Simulation summary

ordered Ga0.5Al0.5P (#160), P_Al^{×}, 28-atom supercell, referenced to the pure elements
functional: PBE
formation energy E_f: 3.1 eV

BaHfS3 (Pm-3m), neutral Hf-on-Ba antisite, 40-atom cell, from the pure elements
functional: PW91
remark: doubtful: it includes the strain energy of another functional's geometry
formation energy E_f: 7.1 eV

Cd3S2Se (#156), Cd_i^{×}, 36-atom supercell, referenced to the pure elements
functional: r2SCAN+rVV10
remark: doubtful: it includes the strain energy of another functional's geometry
formation energy E_f: 1.8 eV

alpha-GeTe (R3m), neutral Ge interstitial, under -1.6% of biaxial strain in the (0001) plane, 32-atom cell, Te-rich
functional: PBEsol
formation energy E_f: 2.5 eV

WMo3S4Se4 (#6), Mo_Se^{×} (site 2 of 4), 24-atom supercell, referenced to the pure elements
functional: rev-vdW-DF2
formation energy E_f: 4.8 eV

Ge3Sn (P-4m2), neutral Sn interstitial, 32-atom cell, Ge-rich
functional: optB88-vdW
remark: doubtful: it includes the strain energy of another functional's geometry
formation energy E_f: 3.3 eV

HfTiO4 (P21/m), neutral Ti vacancy, 24-atom cell, from the pure elements
functional: r2SCAN
formation energy E_f: 13.4 eV

MgAl2 (Fd-3m), neutral Al-on-Mg antisite, 48-atom cell, Mg-rich
functional: SCAN
remark: doubtful: it includes the strain energy of another functional's geometry
formation energy E_f: 0.4 eV

B2AsSb (#160), V_As^{×}, 28-atom supercell, referenced to the pure elements
functional: revPBE+D3(BJ)
remark: doubtful: it includes the strain energy of another functional's geometry
formation energy E_f: 6.0 eV

α-zirconium, C_i^{×}, 36-atom supercell, referenced to the pure elements
functional: LDA
remark: doubtful: it includes the strain energy of another functional's geometry
formation energy E_f: -1.8 eV

ordered Zr0.5Ti0.5N (#123), V_N^{×} (next to 2 Ti and 4 Zr), 32-atom supercell, referenced to the pure elements
functional: PBE
remark: doubtful: it includes the strain energy of another functional's geometry
formation energy E_f: 3.1 eV

aluminum (Al), N_i^{×}, 27-atom supercell, referenced to the pure elements
functional: PET-OMAD-S (machine-learned potential)
formation energy E_f: -0.7 eV

ordered In0.75Ga0.25P (#215), In_Ga^{×}, 32-atom supercell, referenced to the pure elements
functional: PW91
remark: doubtful: it includes the strain energy of another functional's geometry
formation energy E_f: 0.5 eV

WSiC2 (#186), V_Si^{×}, 32-atom supercell, referenced to the pure elements
functional: PBE
remark: doubtful: it includes the strain energy of another functional's geometry
formation energy E_f: 3.7 eV

CsYCdSe3 (#63), V_Se^{×} (4-fold site), 36-atom supercell, referenced to the pure elements
functional: PBEsol
formation energy E_f: 2.4 eV

Ti2NbCN2 (#38), N_C^{×} (next to 2 Nb and 4 Ti), 24-atom supercell, referenced to the pure elements
functional: PBEsol
remark: doubtful: it relaxed to a cell whose proportions differ from the given one's by over 8%
formation energy E_f: -1.6 eV

TiWSi4 (#22), V_Si^{×} (next to 9 Si, 3 Ti and 2 W), 36-atom supercell, referenced to the pure elements
functional: PBEsol
formation energy E_f: 1.7 eV

LiC (Immm), neutral C interstitial, 32-atom cell, C-rich
functional: LDA
remark: doubtful: it includes the strain energy of another functional's geometry
formation energy E_f: 2.1 eV

HfPtSi (#216), V_Hf^{×}, 24-atom supercell, referenced to the pure elements
functional: LDA
formation energy E_f: 5.6 eV

InGaN2 (P3m1), neutral Ga vacancy (site 1 of 3), 36-atom cell, from the pure elements
functional: SevenNet-l3i5 (machine-learned potential)
formation energy E_f: 6.6 eV

ordered Ge0.75Si0.25 (#156), V_Ge^{×} (site 2 of 6), supercell of 32 atoms, under germanium-rich conditions
functional: PET-MAD-S 1.6 (machine-learned potential)
formation energy E_f: 2.6 eV

Ga3AlN2As2 (#35), V_Ga^{×} (site 2 of 2), 32-atom supercell, referenced to the pure elements
functional: revPBE+D3(BJ)
remark: doubtful: it includes the strain energy of another functional's geometry
formation energy E_f: 1.5 eV

Ta2NbIr (#225), V_Ir^{×}, 32-atom supercell, referenced to the pure elements
functional: PBEsol
formation energy E_f: 4.8 eV

CrAl3O6 (#146), V_Al^{×} (site 3 of 3), 40-atom supercell, referenced to the pure elements
functional: PBE
remark: doubtful
formation energy E_f: 7.2 eV